Computed values

Calculations on the alpha-cristobalite germanium oxide(100) surface (P4_12_12) (9.9 Å film) with r2SCAN (remark: doubtful: it includes the strain energy of another functional's geometry) yield an E_surf of 0.5 J/m^2.
Calculations on the (010) surface of monoclinic niobium diarsenide (NbAs2) (C2/m) (6.8 Å film) with MACE-MPA-0 (machine-learned potential) yield an E_surf of 1.5 J/m^2.
With PW91, we obtain for the tetragonal Sr2HfRuO6(100) surface (I4/m) (8.4 Å film) a total magnetic moment per atom of 0.2 Bohr magnetons per atom.
With MACE-MPA-0 (machine-learned potential), we obtain for MgSnSSe (R3m) a mean atomic volume of 23 Å3/atom.
With SevenNet-l3i5 (machine-learned potential), we obtain for Cu substituting for Ta in Be2Ta (Fd-3m) (1 in 8) a ΔE_sub of -0.1 eV.
With AM05, we obtain for a neutral titanium vacancy defect (VTi) (site 1 of 2) in trigonal BaSr2Ti3O9 (P-3m1) (30-atom cell) a M_tot per cell of 4 Bohr magnetons and a highest spin moment of any atom of 0.544 Bohr magnetons.
Calculations on monoclinic CdFeBr4 (C2/m) with rVV10 yield a mean layer spacing of 6.178 Å.
Calculations on the (001) surface of orthorhombic strontium iodide (SrI2) (Pnma) (8.5 Å film) with PBE yield an E_vac − E_VBM of 6.3 eV.
With PBE+D3(BJ), we obtain for rhombohedral Sn3SeS5 (R3) a calculated minimum direct energy gap of 1.293 eV.
Calculations on monoclinic Sn2PbMg3Se6 (C2/m) with GLLB-SC (remark: doubtful) yield an electron band mass of 0.29 m_e.
With PBEsol, we obtain for the monoclinic Ti2SiGe(010) surface (P2_1/m) (3.6 Å film) an average distance from each atom to its closest neighbor of 2.521 Å, a film thickness measured between the outermost atomic centers of 2.702 Å and a smallest interatomic separation of 2.385 Å.
With LDA, we obtain for a neutral germanium-on-silicon antisite defect (GeSi) in trigonal SiGe (P3m1) (36-atom cell) a mean outward relaxation of the nearest neighbours around the defect of 0.036 Å and a largest displacement magnitude among host-lattice atoms of 0.042 Å.
With PBE+D3(BJ), we obtain for a sheet of WMoTe4 (Cm) (1 layer) a formation energy from the elements of 0.0 eV/atom.
Calculations on an aluminum dopant on a silicon site (AlSi) in tetragonal cobalt(II) orthosilicate (Co2SiO4) (I4_1/amd) (1 in 4) with PBE yield an a of 5.777 Å, a lattice parameter c of 8.170 Å, a mean distance between the dopant and its 4 nearest neighbours of 1.788 Å and a ΔV_atom/V_atom of 0.945 %.
Calculations on tetragonal MgTaNbO6 (P-42_1m) with vdW-DF-cx yield a hole effective mass (harmonic mean over directions) of 1.903 m_e.
With PBE0@PBE, we obtain for the rhombohedral RbKCl2(11-20) surface (R-3m) (11.3 Å film) an electron affinity of 0.8 eV.
With LDA, we obtain for a sheet of InS (P63/mmc) (3 layers) an electron band mass of 0.20 m_e.
Calculations on neutral oxygen in an interstitial position (O(i)) in trigonal CdZn2S2Se (P3m1) (24-atom cell, from the pure elements) with PBE yield a defect formation energy of -0.2 eV.
Calculations on the trigonal tellurium(0001) surface (17.9 Å film) with PBE+D3(BJ) (remark: doubtful) yield an electron affinity of 5.1 eV. Experiment gives Te (P3121) an electron affinity of 4.6 eV.
With PBE, we obtain for the (11-20) surface of MgCdZn2O4 (P3m1) (6.7 Å film) an E_surf of 0.8 J/m^2.
With revPBE, we obtain for TiCu (P4/nmm) (under -1.5% of biaxial strain in the (001) plane) an average DOS within approximately ±0.4 eV of the Fermi level of 0.561 states/eV per atom.
Calculations on the vacancy-ordered double perovskite rubidium hexaiodoplatinate(111) surface (6.4 Å film) with PET-OMAD-S (machine-learned potential) yield an E_surf of 0.1 J/m^2.
Calculations on the trigonal CaMg2Bi2(11-20) surface (P-3m1) (9.6 Å film) with HSE06 yield a calculated minimum direct energy gap of 1.060 eV.
With optB88-vdW, we obtain for the trigonal Al2GaP2As(11-20) surface (P3m1) (7.8 Å film) a calculated bandgap of 1.4 eV.
With PBEsol, we obtain for the tetragonal Fe3C2(110) surface (I4/mmm) (8.0 Å film) a calculated bandgap of 0.0 eV.
With MS2, we obtain for N substituting for C (5-fold site) in HfC (P63mc) (1 in 16) (remark: doubtful: it includes the strain energy of another functional's geometry) a ΔE_sub of -2.5 eV.
With PBE+D4, we obtain for a selenium dopant on a phosphorus site (SeP) (next to 1 Al and 3 In) in trigonal In2AlP2Sb (P3m1) (1 in 8) a ΔE_sub of 0.3 eV.
Calculations on the hexagonal NbReSi(10-10) surface (P-62m) (5.9 Å film) with r2SCAN yield an electron work function of 4.5 eV.
With HSE06@PBE, we obtain for a 2D form of trigonal YGaSe3 (P3m1) (1 layer) a calculated bandgap of 0.9 eV.
With PBE, we obtain for the (11-20) surface of hexagonal calcium hydride chloride (CaHCl) (P6_3/mmc) (7.7 Å film) a film thickness measured between the outermost atomic centers of 6.198 Å and a smallest interatomic separation of 2.115 Å.
With PET-OMAD-S (machine-learned potential), we obtain for a neutral gallium vacancy defect (VGa) (site 2 of 2) in tetragonal Ga3AlAs4 (P-4m2) (under +1% of biaxial strain in the (001) plane, 32-atom cell, from the pure elements) a defect formation energy of 3.2 eV.
Calculations on a 2D form of bismuthyl bromide (BiOBr) with HSE06@PBE yield a calculated widest band gap in the vicinity of the Fermi level of 3.390 eV and a calculated highest occupied to lowest unoccupied eigenvalue gap of 3.390 eV.